Computed values

Calculations on the indium recoil atom in InP [F-43m] (bonded to 4 P, 144-atom cell at 0 K, kicked about 3° off [-1-1-1], 68° from pointing at a bonded neighbour, on a line that passes 2.2 Å from the P atom 4.4 Å ahead, one trajectory after a recoil of 10.9 eV) with r2SCAN molecular dynamics (remark: may be off, as a trajectory didn't conserve energy well) yield a time to peak potential energy of 246.4 fs, a displacement of the primary knock-on atom from its lattice site at maximum potential energy of 4.41 Å, a minimum In–In pair separation r_min attained in the simulation box of 2.62 Å, a minimum In–P pair separation r_min attained in the simulation box of 2.33 Å and a minimum P–P pair separation r_min attained in the simulation box of 3.33 Å.